First-principles data

rock-salt SrTe [Fm-3m], -1.2% uniaxial strain along [001]; DFT (PBE); minimum optical phonon frequency ω_min at the Γ point (imaginary modes negative): 108.8 cm-1; average ε∞: 5.971; orientationally averaged refractive index in the long-wavelength limit: 2.444; ne − no: 0.009; vs measured: unstrained SrTe (Fm-3m): refractive index 2.408 (at 589 nm)